Simulation summary

With r2SCAN+U, we obtain for Ni2O3 (P2/m) a modulus of elasticity in shear of 69 GPa and a modulus of elasticity of 170 GPa.
Calculations on Lu₂CrO₆ (P4₂/nnm, No. 134) with DFT (r2SCAN) yield a modulus of elasticity in shear of 41 GPa and a modulus of elasticity of 114 GPa.
Calculations on Gd₂Ge₂O₇ (P1, No. 1) with DFT (r2SCAN) yield a modulus of elasticity in shear of 48 GPa and a modulus of elasticity of 126 GPa.
With r2SCAN+rVV10, we obtain for CdIn4Al2As4Se4 (I-4m2) a modulus of elasticity in shear of 24 GPa and a modulus of elasticity of 61 GPa.
With DFT (r2SCAN), we obtain for KZr5N6 (P-6m2) a modulus of elasticity in shear of 109 GPa and a modulus of elasticity of 273 GPa.
With DFT (r2SCAN), we obtain for Sc₃P₂S (P-3m1, No. 164) a modulus of elasticity in shear of 72 GPa and a modulus of elasticity of 175 GPa.
Calculations on Sc₂IrPt (P4/mmm, No. 123) with DFT (r2SCAN) yield a modulus of elasticity in shear of 57 GPa and a modulus of elasticity of 152 GPa.
With DFT (r2SCAN), we obtain for CdRh₂Se₄ (Fd-3m, No. 227) a modulus of elasticity in shear of 31 GPa and a modulus of elasticity of 84 GPa.
With r2SCAN+rVV10, we obtain for YGe₃ (Cmcm, No. 63) a modulus of elasticity in shear of 60 GPa and a modulus of elasticity of 145 GPa.
With DFT (r2SCAN), we obtain for MgBeAl₃B₇ (P-6m2, No. 187) a modulus of elasticity in shear of 105 GPa and a modulus of elasticity of 263 GPa.
Calculations on NaCaGa₄P₄ (P-3m1, No. 164) with DFT (PBEsol) yield a modulus of elasticity in shear of 36 GPa and a modulus of elasticity of 90 GPa.
With r2SCAN+rVV10, we obtain for Cu₂ZrTe₃ (C2/m, No. 12) a modulus of elasticity in shear of 26 GPa and a modulus of elasticity of 66 GPa.
Calculations on TiO₂ (Pbcn, No. 60) with DFT (r2SCAN) yield a modulus of elasticity in shear of 110 GPa and a modulus of elasticity of 280 GPa. Experiment gives TiO2 (phase not stated) a shear modulus of 112 GPa. Experiment gives TiO2 (rutile, P42/mnm) a Young's modulus of 293 GPa (isotropic average).
Calculations on pyrite-type OsSe₂ with DFT (r2SCAN) yield a modulus of elasticity in shear of 118 GPa and a modulus of elasticity of 289 GPa.
Calculations on NaAlO₂ (I-42d, No. 122) with DFT (r2SCAN) yield a modulus of elasticity in shear of 43 GPa and a modulus of elasticity of 110 GPa.
Calculations on K₂In₂BiSb (Cm, No. 8) with r2SCAN+rVV10 yield a modulus of elasticity in shear of 14 GPa and a modulus of elasticity of 36 GPa.
Calculations on RhIrB₂ (P-6m2, No. 187) with DFT (r2SCAN) yield a modulus of elasticity in shear of 120 GPa and a modulus of elasticity of 319 GPa.
With DFT (r2SCAN), we obtain for Cd₄SeS₃ (P-43m, No. 215) a modulus of elasticity in shear of 16 GPa and a modulus of elasticity of 45 GPa.
With DFT (r2SCAN), we obtain for K₂PrSbS₄ (C2, No. 5) a modulus of elasticity in shear of 23 GPa and a modulus of elasticity of 57 GPa.
With r2SCAN+rVV10, we obtain for KMgHF2 (P4/mmm) a modulus of elasticity in shear of 46 GPa and a modulus of elasticity of 111 GPa.
With DFT (r2SCAN), we obtain for ZnGaGeN₃ (P2₁, No. 4) a modulus of elasticity in shear of 106 GPa and a modulus of elasticity of 269 GPa.
Calculations on In4Te7Se3 (Pm) with r2SCAN+rVV10 yield a modulus of elasticity in shear of 17 GPa and a modulus of elasticity of 42 GPa.
Calculations on Be₆BC₂ (Immm, No. 71) with DFT (r2SCAN) yield a modulus of elasticity in shear of 196 GPa and a modulus of elasticity of 434 GPa.
With r2SCAN+U, we obtain for BaCu2O4 (Fmmm) a modulus of elasticity in shear of 29 GPa and a modulus of elasticity of 76 GPa.
Calculations on Cs₂RbSrSiS₄I (P2₁/c, No. 14) with DFT (r2SCAN) yield a modulus of elasticity in shear of 9 GPa and a modulus of elasticity of 23 GPa.
With DFT (r2SCAN), we obtain for KBaSb (F-43m, No. 216) a modulus of elasticity in shear of 10 GPa and a modulus of elasticity of 26 GPa.
With DFT (r2SCAN), we obtain for LaBi₃Sn₃Se₃S₉ (R3c, No. 161) a modulus of elasticity in shear of 17 GPa and a modulus of elasticity of 44 GPa.
With r2SCAN+rVV10, we obtain for In₂Ge₃SiS₂ (P3m1, No. 156) a modulus of elasticity in shear of 28 GPa and a modulus of elasticity of 68 GPa.
Calculations on Ba2OSe (Pnma) with r2SCAN+rVV10 yield a modulus of elasticity in shear of 21 GPa and a modulus of elasticity of 53 GPa.
With DFT (r2SCAN), we obtain for CsK₃ZnO₃ (Cc, No. 9) a modulus of elasticity in shear of 9.7 GPa and a modulus of elasticity of 26.4 GPa.
With r2SCAN+rVV10, we obtain for LaAlN2 (I-42d) a modulus of elasticity in shear of 62 GPa and a modulus of elasticity of 162 GPa.
With DFT (r2SCAN), we obtain for YMg₃Rh (P2₁/m, No. 11) a modulus of elasticity in shear of 21 GPa and a modulus of elasticity of 56 GPa.